Computed values

crystal  space group  functional  result
Ag3Hf2Ni  P4mm, #99  r2SCAN  theoretical band gap 0.00 eV
SmRh2Si2  I4/mmm  r2SCAN  absorption of a small sphere in water (400 to 700 nm) 21 μm²/μm³; absorption of a small sphere in water (700 to 1350 nm) 5.0 μm²/μm³
Ti5Ru  P63/mmc  r2SCAN  volume 16.8 Å³ per atom
AgCuGaInSe4  I-4, #82  r2SCAN+rVV10  bulk over shear modulus 3.13; longitudinal sound speed 3.96 km/s; transverse sound speed 1.88 km/s; mean sound speed 2.11 km/s; Debye temperature 217 K; minimum lattice thermal conductivity 0.51 W/(m K)
Sr2Au4GaSn3  P-4m2  r2SCAN  volume 24.2 Å³ per atom
AgO8RbRe2  C2/m, #12  HSE06  theoretical least direct gap 4.25 eV; theoretical band gap with spin-orbit coupling 4.16 eV; theoretical least direct gap with spin-orbit coupling 4.19 eV
CoKO4Ti  I-4, #82  r2SCAN+U  distance to the next valence band of its spin 0.37 eV
Cs5CuO2Se  P4/mmm  r2SCAN+rVV10  quadrupole coupling size (O) 3.57 MHz; highest NQR line (O) 1.07 MHz; field gradient Vzz (Se) -1.15 ×10²¹ V/m²; field gradient's asymmetry (Se) 0.00